Calculations on half-Heusler TiCoAs (F-43m) with DFT (PBEsol) yield an isotropic shear modulus μ (Hill approximation) of 97.24 GPa, a modulus of elasticity (Hill average) of 247.3 GPa, an elastic stiffness constant C11 of 303.9 GPa, an elastic stiffness constant C12 of 119.1 GPa, an elastic stiffness constant C44 of 100.6 GPa and a νH of 0.272.
With HSE06 hybrid DFT, we obtain for a neutral In-on-Ni antisite (site 1 of 2) in Ni6InSn (P-6m2) (24-atom simulation cell) a density of states within about 0.4 eV of the Fermi energy of 0.378 states/eV per atom.
With PET-OMat-S (machine-learned potential), we obtain for MnCu3N (Pm-3m) an alloy formation enthalpy from the Pm-3m parent compounds Cu4N and Mn4N of 271.9 meV atom⁻¹.
With BLYP+SOC, we obtain for a (100)-oriented surface of CrFe2Rh (I4/mmm) (3.6 Å slab) a total magnetic moment per atom of 1.39 Bohr magnetons per atom.
Calculations on Sn substituting for Nb in Nb3S4 (P63/m) (1 in 12) with optB88-vdW (remark: doubtful: it includes the strain energy of another functional's geometry) yield an energy of substitution of 3.29 eV.
Calculations on the neutral Pt vacancy (site 1 of 4) in TaPt9Ga2 (P4/mmm) (24-atom cell, μi = μi(pure element)) with DFT (PBEsol) yield an E_f of 2.08 eV.
Calculations on a Ga-on-Si substitution in nickel monosilicide (Pmmn) (substituted fraction x = 1/16) with HSE03 yield a density of states within about 0.4 eV of the Fermi energy of 0.199 states/eV per atom.
Calculations on Pd2AsTe (P2_1/c) with r2SCAN meta-GGA yield a ΔHf of -0.34 eV atom⁻¹.